Simulation summary

formula  symmetry  theory  remark  result
Sr2Nb5O9(001)/BaHfN2(001) interface  -  r2SCAN+rVV10  -  closest atomic contact across the interface 2.17 Å; interface dipole Δ 2.23 eV
I4/mmm In(110) on R-3c LaCuO3(01-12)  -  r2SCAN+rVV10  -  ideal work of separation (W_sep) 3.48 J m-2; closest atomic contact across the interface 2.09 Å; contact potential difference Φ(In) − Φ(LaCuO3) -2.27 eV
Cc Cu2SiS3(010) on Pn-3m Cu2O(110), fit 2  -  r2SCAN+rVV10 with HSE06 band edges  -  valence band offset (Cu2SiS3 relative to Cu2O) 0.0216 eV; conduction band offset (Cu2SiS3 relative to Cu2O) 0.576 eV
P41212 Ti5Si4(100) on R3m InSe(0001)  -  r2SCAN+rVV10  -  closest atomic contact across the interface 2.45 Å; interface dipole Δ -1.28 eV
interface of ZnS0.625Te0.375 with In0.375Ga0.625As0.25P0.75 (substrate: Ge(110))  -  HSE06 + SOC  this method failed a lab check: barrier for electrons  conduction band offset (In0.375Ga0.625As0.25P0.75 relative to ZnS0.625Te0.375) -0.0925 eV
Cmcm LaRh(010) on P-3m1 SrZn2As2(10-11)  -  r2SCAN+rVV10  -  closest atomic contact across the interface 2.59 Å; interface dipole Δ -0.813 eV
ZrS2/MoSeTe bilayer  -  r2SCAN+rVV10  unreliable, as it has next to no gap  adhesion energy 16.2 meV Å⁻²; separation between the two sheets 3.57 Å; interface dipole Δ 0.458 eV
PbSe(111)/WS2(0001) interface  -  r2SCAN+rVV10  -  ideal work of separation (W_sep) 0.262 J m-2; closest atomic contact across the interface 3.26 Å; interface dipole Δ -0.436 eV
Im-3m Ra(110) on P63/mmc Ti2AlN(0001)  -  r2SCAN+rVV10  -  ideal work of separation (W_sep) 1.74 J m-2; closest atomic contact across the interface 3.19 Å; contact potential difference Φ(Ra) − Φ(Ti2AlN) -2.51 eV
film of Pb3O4(110) on AgBr(111)  -  r2SCAN+rVV10 with HSE06 band edges  -  valence band offset (Pb3O4 relative to AgBr) -0.210 eV; conduction band offset (Pb3O4 relative to AgBr) -0.412 eV
bixbyite-type Pr2O3(110)/GaP(110) interface  -  r2SCAN+rVV10  -  ideal work of separation (W_sep) 1.54 J m-2; closest atomic contact across the interface 1.91 Å; interface dipole Δ -3.02 eV
Ta2Te3  C2/m  r2SCAN+rVV10  -  adhesion energy per unit area on MgO(001) at the r²SCAN+rVV10 level 0.34 J m-2; interfacial energy with MgO(001) (r2SCAN+rVV10) 1.11 J m-2